Simulation summary

Compound  Space group  System  Theory  Remark  Surface energy [J/m2]
Cu2GaAlO4  P-3m1  (11-20) surface, 7.4 Å film  revPBE+D3(BJ)  doubtful: it includes the strain energy of another functional's geometry  1.60